First-principles data

We ran hybrid DFT (HSE06) on a Cl dopant on a Se site (Cl$_{Se}$) in InSbSe (Cm) (site 2a at 0.89 0 0.22) and found that its transition level above valence band (+1/-1) is 1.35 eV and its transition level below conduction band (+1/-1) is 0.16 eV.
When Sb on Te's site in alpha-GeTe (R3m) is calculated with r²SCAN+rVV10 with HSE06 band edges, the transition level above valence band (0/-1) is 0.00 eV and the transition level below conduction band (0/-1) is 0.72 eV.
When S on N's site in ThNI (P4/nmm) is calculated with hybrid DFT (HSE06), the transition level above valence band (+1/0) is 3.67 eV and the transition level below conduction band (+1/0) is 0.04 eV.
We ran r²SCAN+rVV10 with HSE06 band edges on As vacancy in In2AsP (P-4m2) (remark: further charges may be stable) and found that its transition level above valence band (+1/-1) is 0.62 eV and its transition level below conduction band (+1/-1) is 0.26 eV.
When Ti on Mg's site in MgO (Fm-3m) is calculated with hybrid DFT (HSE06), the transition level above valence band (+2/+1) is 3.08 eV, the transition level below conduction band (+2/+1) is 3.46 eV, the transition level above valence band (+1/0) is 4.95 eV and the transition level below conduction band (+1/0) is 1.59 eV.
We ran hybrid DFT (HSE06) on a K vacancy (V$_{K}$) in K$_2$Zn(H$_2$P$_2$O$_7$)$_2$·2H$_2$O (P-1) (remark: further charges may be stable) and found that its transition level above valence band (0/-1) is 1.03 eV and its transition level below conduction band (0/-1) is 6.10 eV.
When Se on the Sb site (Se$_{Sb}$) in bytízite (Cu$_3$SbSe$_3$) is calculated with hybrid DFT (HSE06), the transition level above valence band (+1/-1) is 0.22 eV and the transition level below conduction band (+1/-1) is 1.10 eV.
We ran hybrid DFT (HSE06) on a S vacancy (V$_{S}$) in gallium(III) sulfide (Imm2) (site 2a at 0 0 0.24) (remark: further charges may be stable) and found that its transition level above valence band (+2/0) is 0.15 eV, its transition level below conduction band (+2/0) is 2.43 eV, its transition level above valence band (0/-2) is 2.15 eV and its transition level below conduction band (0/-2) is 0.43 eV.
We ran r²SCAN with HSE06 band edges on H in an interstitial position (H$_{i}$) in pyrochlore yttrium pyrogermanate (Fd-3m) and found that its transition level above valence band (+1/-1) is 4.14 eV and its transition level below conduction band (+1/-1) is 1.05 eV.
We ran hybrid DFT (HSE06) on a Th vacancy (V$_{Th}$) in Ba$_3$ThSe$_5$S$_2$ (Imm2) (remark: further charges may be stable) and found that its transition level above valence band (+4/+3) is 0.08 eV, its transition level below conduction band (+4/+3) is 2.40 eV, its transition level above valence band (+3/+2) is 0.17 eV, its transition level below conduction band (+3/+2) is 2.31 eV, its transition level above valence band (+2/+1) is 0.30 eV and its transition level below conduction band (+2/+1) is 2.18 eV.
When a Pt dopant on a Ti site (Pt$_{Ti}$) in rutile titanium dioxide is calculated with r²SCAN with HSE06 band edges, the transition level above valence band (-1/-2) is 2.87 eV and the transition level below conduction band (-1/-2) is 0.52 eV.
We ran hybrid DFT (HSE06) on a Mg vacancy (V$_{Mg}$) in LiMg$_2$RuH$_7$ (P6$_3$/mmc) and found that its transition level above valence band (0/-2) is 2.85 eV and its transition level below conduction band (0/-2) is 1.70 eV.
When a Li dopant on a Ca site (Li$_{Ca}$) in Ca$_2$Mg(PO$_4$)$_2$·2H$_2$O (P-1) is calculated with r²SCAN with HSE06 band edges (remark: further charges may be stable), the transition level above valence band (0/-1) is 1.82 eV and the transition level below conduction band (0/-1) is 5.65 eV.
We ran r²SCAN with HSE06 band edges on a S vacancy (V$_{S}$) in Cu$_2$MgSiSeS$_3$ (Cm) (site 2a at 0.89 0 0.73) (remark: further charges may be stable) and found that its transition level above valence band (+2/0) is 0.58 eV, its transition level below conduction band (+2/0) is 2.11 eV, its transition level above valence band (0/-2) is 2.23 eV and its transition level below conduction band (0/-2) is 0.45 eV.
When F on O's site in Sr2(NO3)(OH)3 (P-62m) is calculated with DD-RSH-CAM, the transition level above valence band (+1/0) is 2.65 eV, the transition level below conduction band (+1/0) is 4.88 eV, the transition level above valence band (0/-1) is 3.56 eV and the transition level below conduction band (0/-1) is 3.97 eV.
When a N dopant on an O site (N$_{O}$) in beta-yttrium pyrosilicate (C2/m) (site 2c at 0 0 0.5) is calculated with r²SCAN with HSE06 band edges, the transition level above valence band (+1/0) is 1.42 eV, the transition level below conduction band (+1/0) is 5.17 eV, the transition level above valence band (0/-1) is 2.83 eV and the transition level below conduction band (0/-1) is 3.77 eV.